Simulation summary

We ran hybrid DFT (HSE06) on face-centered cubic Rh and found that its electronic DOS in a window of about ±0.4 eV centered on the Fermi energy is 0.909 states/eV per atom.

We ran hybrid DFT (HSE06) on the Mg-Yb-Ga compound MgYbGa₄ (space group P6̄m2, hexagonal) (remark: doubtful) and found that its electronic DOS in a window of about ±0.4 eV centered on the Fermi energy is 0.161 states/eV per atom.

We ran DFT (r2SCAN) on substitutional Zn on the Pd site (Zn(Pd)) in Co-Pd-Ni compound CoPdNi₂ (space group P6̄m2, hexagonal) (1/9 substitution) and found that its electronic DOS in a window of about ±0.4 eV centered on the Fermi energy is 1.018 states/eV per atom, its near-EF spin polarization is -68.75 % and its largest on-site spin moment is 2.090 Bohr magnetons.

When substitutional Ni on the Co site (Ni(Co)) in Ru-Co-Cu-Al compound RuCo₂CuAl₄ (space group C2/m, monoclinic) (1/8 substitution) is calculated with hybrid DFT (HSE06), the electronic DOS in a window of about ±0.4 eV centered on the Fermi energy is 0.172 states/eV per atom.

When the Mn-Co-Ni compound Mn₃Co₅Ni₂ (space group P4/mmm, tetragonal) is calculated with HSE03 (remark: not the ground state), the electronic DOS in a window of about ±0.4 eV centered on the Fermi energy is 0.376 states/eV per atom, the near-EF spin polarization is -44.88 % and the largest on-site spin moment is 3.816 Bohr magnetons.

We ran HISS on ZrTa2Si2 (space group P4/mbm) and found that its electronic DOS in a window of about ±0.4 eV centered on the Fermi energy is 0.203 states/eV per atom.

When Ba2Zn2GeSn (space group P-6m2) is calculated with HSE12s, the electronic DOS in a window of about ±0.4 eV centered on the Fermi energy is 0.225 states/eV per atom.

When Mg₂In₃MnS₈ (magnesium indium manganese sulfide) (space group R3̄m, rhombohedral) is calculated with DFT (r2SCAN), the electronic DOS in a window of about ±0.4 eV centered on the Fermi energy is 0.145 states/eV per atom, the near-EF spin polarization is 99.70 % and the largest on-site spin moment is 4.004 Bohr magnetons.

We ran rMS-RPBEl on MAX-phase Ti₂GaN and found that its electronic DOS in a window of about ±0.4 eV centered on the Fermi energy is 0.412 states/eV per atom.

We ran DFT (r2SCAN) on substitutional C on the N site (C(N)) in Ba₄N₂F (space group R3̄m, rhombohedral) (1/8 substitution) and found that its electronic DOS in a window of about ±0.4 eV centered on the Fermi energy is 0.243 states/eV per atom.

When the Sc-Zr-Co compound Sc₂Zr₃Co₂ (space group P1̄, triclinic) is calculated with HSE12, the electronic DOS in a window of about ±0.4 eV centered on the Fermi energy is 0.737 states/eV per atom.

We ran DFT (r2SCAN) on the Y-Pd-Al compound YPd₃Al₂ (space group P6₃/mmc, hexagonal) and found that its electronic DOS in a window of about ±0.4 eV centered on the Fermi energy is 0.393 states/eV per atom.

When BaMg₂AgGe (barium magnesium silver germanide) (space group I4mm, tetragonal) is calculated with hybrid DFT (HSE06), the electronic DOS in a window of about ±0.4 eV centered on the Fermi energy is 0.366 states/eV per atom.

We ran hybrid DFT (HSE06) on a neutral N vacancy (site 2 of 4) in Zr8CN7 (space group P4/mmm) (32-atom cell) and found that its electronic DOS in a window of about ±0.4 eV centered on the Fermi energy is 0.286 states/eV per atom.

We ran HISS on the Mg-Au-Ag compound Mg₃AuAg₂ (space group P3̄m1, trigonal) and found that its electronic DOS in a window of about ±0.4 eV centered on the Fermi energy is 0.225 states/eV per atom.

When substitutional Ta on the Zr site (Ta(Zr)) (site 1 of 2) in ZrCo₃B₂ (zirconium cobalt boride) (space group R3̄m, rhombohedral) (1/6 substitution) is calculated with DFT (LDA), the electronic DOS in a window of about ±0.4 eV centered on the Fermi energy is 0.559 states/eV per atom.

We ran v2-sregTM on the Mo-Pt-Cu compound MoPt₅Cu₄ (space group P4/mmm, tetragonal) and found that its electronic DOS in a window of about ±0.4 eV centered on the Fermi energy is 0.822 states/eV per atom.

When Cu substituting for Pt (next to 4 Mn and 8 Pt) in YMnPt6 (space group P4/mmm) (1 in 24) is calculated with hybrid DFT (HSE06), the electronic DOS in a window of about ±0.4 eV centered on the Fermi energy is 0.493 states/eV per atom, the near-EF spin polarization is -6.78 % and the largest on-site spin moment is 4.411 Bohr magnetons.

When the Nb-W compound NbW₇ (space group R3̄m, rhombohedral) is calculated with HISS, the electronic DOS in a window of about ±0.4 eV centered on the Fermi energy is 0.261 states/eV per atom.

When neutral P on the vanadium site (P(V)) (14-fold site) in V₅B₂P (space group I4/mcm, tetragonal) (periodic cell with 32 atoms) is calculated with hybrid DFT (HSE06), the electronic DOS in a window of about ±0.4 eV centered on the Fermi energy is 0.312 states/eV per atom.

When LaPd2O4 (space group I41/a) is calculated with DFT-PBEsol, the electronic DOS in a window of about ±0.4 eV centered on the Fermi energy is 0.536 states/eV per atom.

When a neutral Ti vacancy in Ti4CoBi2 (space group C2/c) (28-atom cell) is calculated with DFT-PBEsol (remark: doubtful: it relaxed to a cell whose proportions differ from the given one's by over 8%), the electronic DOS in a window of about ±0.4 eV centered on the Fermi energy is 1.012 states/eV per atom.

When substitutional Mn on the Fe site (Mn(Fe)) in Sr₃RuFe₂O₉ (strontium ruthenium iron oxide) (space group P3̄m1, trigonal) (1/6 substitution) is calculated with DFT-PBEsol, the electronic DOS in a window of about ±0.4 eV centered on the Fermi energy is 0.420 states/eV per atom, the near-EF spin polarization is 30.55 %, the total spin magnetic moment of the cell is 28.79 Bohr magnetons and the largest on-site spin moment is 3.095 Bohr magnetons.

We ran HSE12 on Bi substituting for As (next to 6 Zr) in HfZr3Sb2As2 (space group P3m1) (1 in 8) and found that its electronic DOS in a window of about ±0.4 eV centered on the Fermi energy is 0.240 states/eV per atom.

We ran DFT-PBEsol on substitutional Sb on the Sc site (Sb(Sc)) in ScTaN₂ (scandium tantalum nitride) (space group P6₃/mmc, hexagonal) (1/8 substitution) and found that its electronic DOS in a window of about ±0.4 eV centered on the Fermi energy is 0.056 states/eV per atom.

We ran hybrid DFT (HSE06) on La substituting for Sr in Sr2Au3Al6 (space group P31m) (1 in 6) and found that its electronic DOS in a window of about ±0.4 eV centered on the Fermi energy is 0.341 states/eV per atom.

When the La-Pt-Ni-Al compound La₂Pt₃NiAl₄ (space group P4̄m2, tetragonal) is calculated with DFT-PBEsol, the electronic DOS in a window of about ±0.4 eV centered on the Fermi energy is 0.736 states/eV per atom.

When a neutral missing Pt atom (V(Pt)) in La-Pt-Ni-Zn compound La₃Pt₂NiZn₃ (space group P6̄2m, hexagonal) (periodic cell with 27 atoms) is calculated with mBEEF, the electronic DOS in a window of about ±0.4 eV centered on the Fermi energy is 0.679 states/eV per atom.

We ran optPBE-vdW on B substituting for N (site 1 of 2) in Y5ZrN6 (space group C2/m) (1 in 18) and found that its electronic DOS in a window of about ±0.4 eV centered on the Fermi energy is 0.150 states/eV per atom.

We ran vdW-DF2 on neutral Zn on the La site (Zn(La)) in La₂AgZn₄Ge₃ (lanthanum silver zinc germanide) (space group P4̄m2, tetragonal) (periodic cell with 30 atoms) and found that its electronic DOS in a window of about ±0.4 eV centered on the Fermi energy is 0.313 states/eV per atom.

When substitutional Ga on the Pb site (Ga(Pb)) in La₅Pb₃S (lanthanum lead sulfide) (space group P6₃/mcm, hexagonal) (1/12 substitution) is calculated with DFT (r2SCAN), the electronic DOS in a window of about ±0.4 eV centered on the Fermi energy is 0.631 states/eV per atom.

We ran DFT-PBEsol on substitutional Cd on the Sn site (Cd(Sn)) in La-Ga-Sn compound La₂Ga₂Sn (space group P4/mbm, tetragonal) (1/6 substitution) and found that its electronic DOS in a window of about ±0.4 eV centered on the Fermi energy is 0.661 states/eV per atom.